{"formula": "OsB4", "sg": "I4_1/acd, tetragonal", "xc": "HSE06", "enthalpy of formation [eV/atom]": -0.10}
{"formula": "SrSmNiO4", "sg": "I4mm, tetragonal", "xc": "r2SCAN", "enthalpy of formation [eV/atom]": -2.65}
{"formula": "CuTa2O6", "sg": "C2/m, monoclinic", "xc": "r²SCAN+U", "enthalpy of formation [eV/atom]": -2.56}
{"formula": "LiSc3S4", "sg": "R-3m, rhombohedral", "xc": "r²SCAN+rVV10", "enthalpy of formation [eV/atom]": -2.10}
{"formula": "rhombohedral GeSe", "sg": "R3m, rhombohedral", "lab value": "GeSe (Pnma): formation enthalpy = -50.3 kJ/mol (298.15 K)", "xc": "r²SCAN+rVV10", "enthalpy of formation [eV/atom]": -0.18}
{"formula": "Ac2O3", "sg": "C2/m, monoclinic", "xc": "r2SCAN", "enthalpy of formation [eV/atom]": -3.58}
{"formula": "CsSmHgTe3", "sg": "Cmcm, orthorhombic", "xc": "r²SCAN+rVV10", "enthalpy of formation [eV/atom]": -1.20}
{"formula": "Ta2CS2", "sg": "R-3m, rhombohedral", "xc": "LDA", "enthalpy of formation [eV/atom]": -1.04}
{"formula": "SiS2-type BeCl2", "lab value": "formation enthalpy = -490.8 kJ/mol (orthorhombic, 298 K)", "xc": "HSE06+D3", "enthalpy of formation [eV/atom]": -1.59}
{"formula": "Ti2W", "sg": "P-3m1, trigonal", "xc": "r²SCAN+rVV10", "enthalpy of formation [eV/atom]": 0.02}
{"formula": "TlV2O5", "sg": "P2_1/c, monoclinic", "xc": "r²SCAN+U", "enthalpy of formation [eV/atom]": -2.18}
{"formula": "ZnPdO3", "sg": "R-3, rhombohedral", "xc": "r²SCAN+rVV10", "enthalpy of formation [eV/atom]": -0.99}
{"formula": "La2Fe2Si2N", "sg": "C2/m, monoclinic", "xc": "r2SCAN", "enthalpy of formation [eV/atom]": -0.75}
{"formula": "Pd3Pt2GaI2", "sg": "I-4m2, tetragonal", "xc": "r2SCAN", "enthalpy of formation [eV/atom]": -0.27}
{"formula": "ScTiCuAl4Si", "sg": "Pmm2", "xc": "PBEsol", "enthalpy of formation [eV/atom]": -0.45}
{"formula": "Cu4B4TeSe7", "sg": "P1, triclinic", "xc": "HSE06", "enthalpy of formation [eV/atom]": -0.19}
{"formula": "Ge7SiO16", "sg": "Immm, orthorhombic", "xc": "HSE06", "enthalpy of formation [eV/atom]": -1.82}
{"formula": "LaTh3C2As2", "sg": "R-3m", "xc": "PBEsol", "enthalpy of formation [eV/atom]": -0.82}
{"formula": "BaCu2Ge2O7", "sg": "Pnma, orthorhombic", "xc": "r²SCAN+U", "enthalpy of formation [eV/atom]": -1.85}
{"formula": "BiHfVO6", "sg": "P2_12_12, orthorhombic", "xc": "r2SCAN", "enthalpy of formation [eV/atom]": -2.65}
{"formula": "Ag3Mg2AuGe2Te8", "sg": "P-4, tetragonal", "xc": "r²SCAN+rVV10", "enthalpy of formation [eV/atom]": -0.27}
{"formula": "NaAlSn5", "sg": "Cmc2_1, orthorhombic", "xc": "r²SCAN+rVV10", "enthalpy of formation [eV/atom]": -0.06}
{"formula": "BaMg2Cd4", "sg": "I4/mmm, tetragonal", "xc": "r2SCAN", "enthalpy of formation [eV/atom]": -0.26}
{"formula": "Zn6Mn5Ge3N14", "sg": "P1, triclinic", "xc": "r2SCAN", "enthalpy of formation [eV/atom]": -0.23}